DFT results

compound & space group & system & theory & magnetic moment [μB/atom] \\
\hline
orthorhombic AuPd$_{2}$Mn$_{3}$(010) & Cmmm & film thickness 6.0 Å & GGA-PBEsol & 2.2 \\